Within r2SCAN meta-GGA, Mo4As7P [P3m1, #156] is found to have a ρ_calc of 6.956 g/cm³, a mean distance to the closest neighbouring atom of 2.409 Å, a lattice parameter a of 6.917 Å, a c-axis lattice parameter of 5.412 Å, a mean bond length at the As site for 4-fold coordination of 2.486 Å and a mean bond length at the P site for 4-fold coordination of 2.403 Å.

Al3InS4Se2 [Cm, #8] was studied in r2SCAN meta-GGA, where its mean high-frequency relative permittivity equals 4.480 and its directionally averaged long-wavelength refractive index equals 2.117.

TaCo2B4 [Immm, #71] was studied in DFT (PBEsol), where its density of states N(E) averaged over approximately EF ± 0.2 eV equals 0.273 states/eV per atom, its GH equals 207.7 GPa, its Young's modulus (Voigt–Reuss–Hill average) equals 511.3 GPa, its polycrystalline Poisson's ratio ν (Hill average) equals 0.231, its longitudinal sound velocity vl (polycrystalline) equals 7.782 km/s and its transverse wave speed cT in a polycrystalline solid equals 4.604 km/s.

Within r2SCAN meta-GGA, Y3AsTe2 [P-3m1, #164] ((0001)-plane biaxial strain: +1.5%) is found to have a volume of 28 Å³/atom.